First-principles data

According to r2SCAN, an O atom (bonded to 1 In and 2 Ga; 3.84 Å from the defect) at an O vacancy holding one H (charge -1; as H on metal; the missing O was bonded to 1 In, 1 Ga and 1 Zn; nearest metals In at 1.7 Å, Ga at 1.8 Å, Ga at 2.7 Å, Ga at 3.1 Å and In at 3.7 Å) in amorphous In-Ga-Zn-O (In:Ga:Zn = 3:2:1) (remark: such values missed their lab check; a learned potential made the glass; metals trap two of the electrons, and in HSE06 such forms are almost never as stable as charge +1; includes a lasting rearrangement of the glass) has a quadrupole coupling C_Q of ¹⁷O of 6.01 MHz and a field-gradient asymmetry η of 0.12. According to HSE06 on r2SCAN geometries, an O atom (of a hydroxyl; neighbours Zn at 2.05 Å (which has 4 O), In at 2.13 Å (6 O), In at 2.26 Å (5 O); H at 0.983 Å; 0.98 Å from the defect) at interstitial H (charge -1; as a hydroxyl; nearest metals In at 2.4 Å, In at 2.5 Å, Zn at 2.6 Å, In at 2.7 Å and In at 2.8 Å) in amorphous indium-zinc oxide (2:1 In:Zn) (remark: such values missed their lab check; a learned potential made the glass; it may ionize in a larger cell; metals trap two of the electrons, and in HSE06 such forms are almost never as stable as charge +1; includes a lasting rearrangement of the glass) has a quadrupole coupling C_Q of ¹⁷O of -4.85 MHz and a field-gradient asymmetry η of 0.17. At the r2SCAN level, an O atom (bonded to 2 In and 1 Ga; 3.93 Å from the defect) at an O vacancy (charge +2; the missing O was bonded to 2 In and 1 Ga; nearest metals Ga at 2.1 Å, In at 2.3 Å, In at 2.4 Å, In at 3.4 Å and In at 3.6 Å) in amorphous indium-gallium oxide (2:1 In:Ga) (remark: such values missed their lab check; a learned potential made the glass) shows a quadrupole coupling C_Q of ¹⁷O of 3.65 MHz and a field-gradient asymmetry η of 0.77. According to LAK on r2SCAN geometries, an O atom (bonded to 1 In and 2 Ga; 3.76 Å from the defect) at interstitial H (charge +1; as a hydroxyl; nearest metals Ga at 2.4 Å, Ga at 2.4 Å, Ga at 2.8 Å, Zn at 2.9 Å and Ga at 3.0 Å) in amorphous In-Ga-Zn oxide (In:Ga:Zn = 1:4:1) (remark: such values missed their lab check; a learned potential made the glass) has a quadrupole coupling C_Q of ¹⁷O of 5.81 MHz. At the LAK on r2SCAN geometries level, an O atom (bonded to 1 In and 2 Ga; 3.89 Å from the defect) at interstitial H (charge -1; as a hydroxyl; nearest metals Ga at 2.6 Å, Ga at 2.6 Å, Ga at 2.8 Å, Ga at 2.8 Å and In at 3.0 Å) in amorphous In-Ga oxide (In:Ga = 1:5) (remark: such values missed their lab check; a learned potential made the glass; the structure isn't a minimum in HSE06; metals trap two of the electrons, and in HSE06 such forms are almost never as stable as charge +1; includes a lasting rearrangement of the glass) shows a quadrupole coupling C_Q of ¹⁷O of 4.63 MHz. According to r2SCAN, an O atom (bonded to 1 In, 1 Ga and 2 Zn; 3.55 Å from the defect) at an O vacancy (charge 0; the missing O was bonded to 1 In and 3 Zn; nearest metals In at 1.4 Å, Zn at 1.9 Å, Zn at 2.0 Å, Zn at 2.2 Å and Zn at 3.2 Å) in amorphous In-Ga-Zn-O (In:Ga:Zn = 2:1:3) (remark: such values missed their lab check; a learned potential made the glass) has a quadrupole coupling C_Q of ¹⁷O of 4.57 MHz and a field-gradient asymmetry η of 0.40. According to r2SCAN with semicore states, an O atom (bonded to 2 Ga and 1 Zn at 1.85 to 2.06 Å) in amorphous gallium-zinc oxide (5:1 Ga:Zn) (sample 5, generated by quenching, no defect introduced) (remark: such values missed their lab check; a learned potential made the glass) has a quadrupole coupling C_Q of ¹⁷O of 5.98 MHz.